When the (100) surface of LaBiTe (Pnma) (4.0 Å film) is calculated with GGA-PBEsol, the surface formation energy is 0.91 J m-2.

We ran TASK on the (100) surface of Li2SrSnSe4 (I-42m) (10.5 Å film) and found that its IP is 6.59 eV.

We ran r²SCAN on ordered AgTlS1.5Te0.5 (P1) and found that its mean atomic volume is 27.8 Å^3/atom.

We ran HSE on Fe9Se8 (Fm-3m) (remark: doubtful) and found that its net magnetic moment μ is 1.36 μ_B/atom.

When Y3Ir2RhZn3 (P-62m) is calculated with AM05, the density of electronic states g(E) within roughly 0.4 eV on either side of the Fermi level is 0.499 states/eV per atom.

When zirconium-site niobium in ordered BaZr0.5Ti0.5O3 (P4mm) (1 in 4) is calculated with r²SCAN (remark: doubtful), the total magnetic moment per cell is 0.333 μB and the largest atomic spin magnetic moment is 0.043 μB.

We ran HSE on a neutral H interstitial in Al2CO (I-42d) (32-atom cell) and found that its calculated maximum bandgap in the neighbourhood of the Fermi energy is 2.636 eV and its calculated HOMO-LUMO gap is 0.000 eV.

We ran rev-vdW-DF2 on a neutral Mo interstitial in WMoS3Te (R3m) (24-atom cell, from the pure elements) (remark: doubtful: it includes the strain energy of another functional's geometry) and found that its formation energy E_f is 3.35 eV.

We ran r²SCAN on neutral ruthenium on the aluminum site in RuPt2NiAl4 (I4/mmm) (32-atom cell) and found that its avg. 1NN radial relaxation around the defect (+ outward, − inward) is 0.012 Å and its maximum host-atom displacement is 0.229 Å.

When the (110) surface of Au5Zn4Al (P4/mmm) (6.7 Å film) is calculated with r²SCAN, the surface formation energy is 0.80 J m-2.

We ran r²SCAN on CuAuAg3 (C2/c) and found that its mean atomic volume is 16.3 Å^3/atom.

We ran HSE on the (11-20) surface of ZrHgS2 (R-3m) (3.6 Å film) and found that its surface formation energy is 0.35 J m-2.

When a neutral molybdenum vacancy defect (site 1 of 4) in ordered MoS0.75Se0.75Te0.5 (Cm) (24-atom cell, from the pure elements) is calculated with r2SCAN+D3(BJ), the formation energy E_f is 5.64 eV.

When LiBaP (P-6m2) is calculated with MACE-MPA-0 (machine-learned potential), the mean atomic volume is 25.9 Å^3/atom.

We ran PBEsol+SOC on a neutral H interstitial in C (P6/mmm) (72-atom cell) and found that its total magnetic moment per cell is 0.990 μB, its largest atomic spin magnetic moment is 0.345 μB and its maximum magnitude of the site-projected orbital moment is 0.000 μB.

When hexagonal BaBr2 is calculated with vdW-DF-cx, the calculated direct band gap is 4.054 eV.